DFT results

SnTi (P6₃/mmc, No. 194), on the lattice of TiGe | r2SCAN | mean distance to the nearest neighbour 2.620 Å | mean distance from the Sn site to its 6 nearest neighbours 2.620 Å
InSc₃O₆ (R3̄, No. 148) | TM (remark: doubtful) | hole mass (harmonic mean over directions) 2.552 m_e
Nb₂Ca₃O₈ (C2/m, No. 12) | PBEsol | bulk modulus 90 GPa
Rb2LuGaBr6 (R-3) | HSE06 | calculated smallest direct gap 4.363 eV